Calculated properties

Within r²SCAN+rVV10, the etch step (*Ge)Ge(OH)3 + HF(g) → *GeH + GeF(OH)3(g) (HF breaking the last Ge-Ge back bond; once the site has reacted with 2 H2O) on (111) surface of germanium with every outermost atom terminated by a single hydrogen atom (cell area 1.25 nm²) (remark: its k-points omit Γ, so the gap may be too wide; may include the relief of strain in an etched pit) is found to have a highest occupied level of the slab (after the step, with any gaseous product gone, relative to vacuum) of -4.71 eV and a lowest unoccupied level of the slab (after the step, with any gaseous product gone, relative to vacuum) of -3.15 eV.

Within r²SCAN+rVV10, the etch step (*O)2SiF2 + HF(g) + H2O(g) → (*O)SiF3 + *OH + H2O(g) (HF breaking the Si-O back bond, with H2O as the proton's relay) on α-quartz SiO2(0001) with 9.7 F per nm² (1.44 nm² cell) (remark: one edge is a state of the slab's back) is found to have a highest occupied level of the slab (before the step, relative to vacuum) of -9.36 eV and a lowest unoccupied level of the slab (before the step, relative to vacuum) of -2.79 eV.

The etch step (*GeH)(*Si)2Si(OH) + HF(g) → (*GeH)(*Si)2SiF + H2O(g) (HF replacing OH) on OH/H-terminated Si$_{0.5}$Ge$_{0.5}$(100) (OH on Si and H on Ge in each dimer, alternating sides of the row) (target Si bound before the step to O at 1.66 Å, Ge at 2.47 Å and two Si neighbours at 2.35 and 2.36 Å, 1.66 Å bond severed, in-plane cell area 1.22 nm²) was studied in r²SCAN+rVV10 (remark: its k-points omit Γ, so the gap may be too wide; one random arrangement of the alloy), where its highest occupied level of the slab (before the step, relative to vacuum) equals -4.73 eV, its lowest unoccupied level of the slab (before the step, relative to vacuum) equals -3.24 eV and its highest occupied level of the slab (after the step, with any gaseous product gone, relative to vacuum) equals -4.91 eV.

Within r²SCAN+rVV10, the etch step (*N)2(*NH)SiF + HF(g) + HF(g) → (*N)2SiF2···*NH2 + HF(g) (HF adding across the Si-N back bond (to *NH), with a second HF as the proton's relay) on a-Si$_3$N$_4$ with coverages of 4.3 nm⁻² for F and 4.3 nm⁻² for NH (reacting Si with initial Si–F 1.59 Å and Si–N 1.69, 1.80 and 1.84 Å, 1.16 nm² supercell) (remark: one patch of a glass that a learned potential made; one site of one small amorphous model; the surface is metastable, as it has a lower form) is found to have a highest occupied level of the slab (before the step, relative to vacuum) of -6.24 eV and a lowest unoccupied level of the slab (before the step, relative to vacuum) of -2.20 eV.

Within r²SCAN+rVV10, the etch step (*Si)SiF3 → *SiF + SiF2(g) (SiF2 leaving; once the site has reacted with 2 HF) on (110) surface of silicon with every outermost atom terminated by a single hydrogen atom (cell area 1.25 nm²) (remark: its k-points omit Γ, so the gap may be too wide) is found to have a highest occupied level of the slab (before the step, relative to vacuum) of -5.54 eV and a lowest unoccupied level of the slab (before the step, relative to vacuum) of -3.48 eV.

The etch step CH3F(g) → CH3 (on 1 O) + F (on 1 Al), with the surface's O-Al and O-Al formed, and O-Al parted (CH3F breaking its C-F bond) on unpassivated surface of amorphous Al$_2$O$_3$ (cell area 1.11 nm²) was studied in r²SCAN+rVV10 (remark: one patch of a glass that a learned potential made), where its highest occupied level of the slab (before the step, relative to vacuum) equals -7.20 eV, its lowest unoccupied level of the slab (before the step, relative to vacuum) equals -2.90 eV and its change in the cell's outward dipole (at the transition state, from the surface before the step) equals 0.41 e Å.